Calculated properties

When InAlTe3 (R3m, rhombohedral) is calculated with LDA (remark: doubtful: the result may have an error that comes from the set-up or the analysis), the D(E) averaged from about 0.4 eV below to about 0.4 eV above EF is 0.367 states/eV per atom.

We ran PET-OMat-S+D3(BJ) (machine-learned potential) on BaAgBiTe3 (010) (P21/m, monoclinic) (film 9.0 angstroms in thickness) and found that its surface energy σ is 0.5 J m⁻².

When the (100) surface of TbIr2Si2 (P4/nmm) (6.1 Å film) is calculated with HSE06 (remark: doubtful: it includes the strain energy of another functional's geometry), the surface energy σ is 1.9 J m⁻².

We ran PET-MAD-S 1.6 (machine-learned potential) on the Ge_i⁰ defect in ordered SnSi2.5Ge0.5C3 (P1, triclinic) (relative to the pure elements, supercell of 28 atoms) and found that its defect formation enthalpy ΔHf is 6.1 eV.

When AlB2-type ZrB2 (P6/mmm, hexagonal) is calculated with r2SCAN, the D(E) averaged from about 0.2 eV below to about 0.2 eV above EF is 0.102 states/eV per atom.

When the Sn_Pt defect in PtCu3 (Pm-3m, cubic) (1 in every 8 substituted) is calculated with MS-PBEl, the D(E) averaged from about 0.4 eV below to about 0.4 eV above EF is 0.316 states/eV per atom.

We ran PBEsol on a neutral La vacancy in CaMgLaAg (P4mm) (32-atom cell) and found that its mean outward relaxation of the nearest neighbours around the defect is -0.115 Å and its max. displacement of host atoms is 1.648 Å.

We ran r2SCAN on RuCo3Cu4Au (Imm2, orthorhombic) and found that its average volume per atom is 12 A^3/atom.

We ran AM05 on a film, in (001) orientation, of MgV5Ru6 (t_film ≈ 13 Å, surface ∥ parent {110}_cubic) and found that its electron work function is 4.5 eV.

We ran HSE06 on ordered In0.4Ga0.6As0.6Sb0.4 (010) (Cm, monoclinic) (film 8.5 angstroms in thickness) and found that its calculated minimum vertical band gap is 1.605 eV.

We ran HISS on B19 MoRh (001) (Pmma, orthorhombic) (film 19.1 angstroms in thickness) (remark: doubtful: it includes the strain energy of another functional's geometry) and found that its surface energy σ is 2.4 J m⁻².

When Sn2MnTe4 (C2/m, monoclinic) is calculated with MACE-MPA-0 (machine-learned potential), the formation energy per atom is -0.2 eV per atom.

We ran HSE06 on GeO2 (100) (Pnma, orthorhombic) (film 9.7 angstroms in thickness) and found that its calculated bandgap energy is 4.6 eV. In experiments on bulk GeO2 (rutile, P42/mnm), the band gap is 4.6 eV.

When Sc5AuCu4 (P4/mmm, tetragonal) is calculated with PBEsol (remark: without LO-TO splitting), the highest Γ-point phonon frequency is 249 cm⁻¹.

When vanadium at the Si position in wurtzite-derived ZnSiN2 (1 in every 8 substituted) is calculated with optB88-vdW (remark: doubtful: it includes the strain energy of another functional's geometry), the substitution energy E_sub is 1.4 eV.

When the (11-20) surface plane of hematite (Fe2O3) (film 9.4 angstroms in thickness) is calculated with PET-OMat-S (machine-learned potential), the surface energy σ is 1.2 J m⁻². Measurements on Fe2O3 (R-3c) find a mean surface energy of 1.357 J/m².

When Pd3NiCu2 (P4/mmm, tetragonal) is calculated with HSE06, the calculated bandgap energy is 0.0 eV.

When ordered Zr0.5Ti0.5As (11-20) (P-3m1, trigonal) (film 9.2 angstroms in thickness) is calculated with SG4, the D(E) averaged from about 0.2 eV below to about 0.2 eV above EF is 0.663 states/eV per atom.

We ran HSE06+D3 on SrBiSe2F (P4/nmm) and found that its calculated bandgap energy is 1.0 eV.

We ran DD-RSH-CAM on a neutral Mg-on-Sn antisite in MgGa2SnN4 (Pm) (32-atom cell) (remark: doubtful) and found that its calculated widest gap in the density of states around EF is 0.921 eV.

When Na2CN2 (C2/m) is calculated with N12, the calculated bandgap energy is 3.1 eV.

We ran vdW-DF on FeIr2Pd (R-3m, rhombohedral) and found that its D(E) averaged from about 0.2 eV below to about 0.2 eV above EF is 1.023 states/eV per atom, its average vF is 4.392 10⁵ m/s, its spin polarization around the Fermi energy is 15.05 % and its maximum spin magnetic moment on a single atom is 2.324 μ_B.

We ran HSE06 on YMnGe (100) (P4/nmm, tetragonal) (film 11.8 angstroms in thickness) and found that its magnetic moment per atom is 1.1 μ_B/atom.

When Nb10Ge7 (10-11) (P-31m, trigonal) (film 8.4 angstroms in thickness) is calculated with r2SCAN, the surface energy σ is 1.9 J m⁻².